PBEsol run on Ni5Cu3In4 (P2/m), substitutional Ge impurity at the In site (Ge_In) (next to 3 Cu and 7 Ni), 1 in 8 finished: average DOS within approximately ±0.4 eV of the Fermi level = 0.505 states/eV per atom
LDA run on ordered AlP0.2Sb0.8 (I-4), (100) slab, 19.0 Å film (remark: doubtful: it includes the strain energy of another functional's geometry) finished: γ_surf = 1.06 J m-2
PBEsol run on HfNiSi2 (P4/nmm) finished: average DOS within approximately ±0.4 eV of the Fermi level = 0.596 states/eV per atom
PBEsol run on MnFe3Ni (I4mm), (100) slab, 9.7 Å film finished: γ_surf = 2.77 J m-2
r2SCAN run on BaAl3GaO7 (P63) finished: G_Hill = 86.98 GPa, Young's modulus (Voigt–Reuss–Hill average) = 221.7 GPa, enthalpy of mixing ΔH_mix from the P63/m end members BaGa4O7 and BaAl4O7 = 10.81 meV per atom, νH = 0.274, polycrystalline longitudinal sound velocity = 7.757 km s⁻¹, transverse elastic wave velocity in the polycrystal = 4.325 km s⁻¹
HSE06 run on MgPbS2 (R-3m), (11-20) slab, 9.7 Å film finished: calculated energy gap = 1.32 eV
r2SCAN run on Au4Sn2Bi3 (C2/m), (010) slab, 8.4 Å film finished: γ_surf = 0.49 J m-2
MS-PBEl run on InSbSTe2 (Pm), sheet, 2 layers (remark: doubtful) finished: IP = 5.29 eV
SOGGA run on Hf2AlN (R-3m), (11-20) slab, 7.9 Å film finished: average DOS within approximately ±0.2 eV of the Fermi level = 0.531 states/eV per atom
r2SCAN run on Ti2W2CN (I-4m2) finished: formation energy per atom = -0.63 eV/atom
sX-LDA run on Nb3Te2 (I4/mmm), neutral Nb-on-Te antisite, 25-atom cell finished: average DOS within approximately ±0.4 eV of the Fermi level = 0.554 states/eV per atom
r2SCAN run on Hf3Ta4NbC8 (P2/m), substitutional Si impurity at the C site (Si_C) (next to 3 Hf, 1 Nb and 2 Ta), 1 in 16 finished: energy of substitution = 4.02 eV
r2SCAN run on Ru3AuAl4 (Pmmm), substitutional Co impurity at the Ru site (Co_Ru) (14-fold site), 1 in 12 finished: unit-cell parameter a = 3.079 Å, b = 4.191 Å, c-axis lattice parameter = 8.459 Å, average nearest-neighbor distance at the 14-coordinate dopant site = 2.766 Å, relative variation of the volume per atom = -0.669 %
WC run on MgTiAu4 (Cmmm), (010) slab, 8.6 Å film finished: electron work function = 4.89 eV
HSE06 run on SrRh2Zn, film, in (11-20) orientation,, about 11 Å thick (on the ordered crystal's own axes), with Ru for the outermost Rh finished: average DOS within approximately ±0.2 eV of the Fermi level = 0.548 states/eV per atom
r2SCAN run on Fe3Sn4 (C2/m), neutral Sn vacancy (site 1 of 2), 28-atom cell finished: average DOS within approximately ±0.4 eV of the Fermi level = 0.554 states/eV per atom, total spin magnetic moment of the cell = 0.045 μB, maximum local spin moment = 2.672 μB
r2SCAN run on Pb5CdSe6 (C2/m), (010) slab, 12.8 Å film finished: IP = 4.83 eV
PBEsol run on barium yttrium oxide (Cmcm), neutral Y-site vacancy (V_Y), 28-atom cell, from the pure elements finished: defect formation enthalpy ΔHf = 12.58 eV
HSE06 run on In4N3As (Pmm2), substitutional Ge impurity at the In site (Ge_In) (next to 2 N), 1 in 16 finished: average DOS within approximately ±0.4 eV of the Fermi level = 0.065 states/eV per atom
HSE06 run on LaAgAl4Ge2 (R-3m), neutral Ge vacancy, 32-atom cell finished: average DOS within approximately ±0.4 eV of the Fermi level = 0.226 states/eV per atom
HSE06 run on YSc3Sb4 (Cmmm), substitutional Ca impurity at the Sc site (Ca_Sc) (site 1 of 2), 1 in 12 finished: average DOS within approximately ±0.4 eV of the Fermi level = 0.123 states/eV per atom
BEEF-vdW run on CrPd4Au4 (I4/mmm), (110) slab, 11.9 Å film (remark: not the ground state) finished: electron work function = 5.27 eV
r²SCAN+D3(BJ)-ATM run on In5Ga2P3As4 (Cm), neutral In-site vacancy (V_In) (site 3 of 5), 42-atom cell (remark: doubtful: the moment doesn't fit the electron count, so bands are partly filled on this k-mesh) finished: calculated energy gap between occupied and unoccupied states = 0.000 eV
PBEsol run on Co3CuS8 (R-3), Al substituting for Co, 1 in 6 finished: unit-cell parameter a = 7.831 Å, c-axis lattice parameter = 9.550 Å, average nearest-neighbor distance at the 6-coordinate dopant site = 2.392 Å, relative variation of the volume per atom = 3.581 %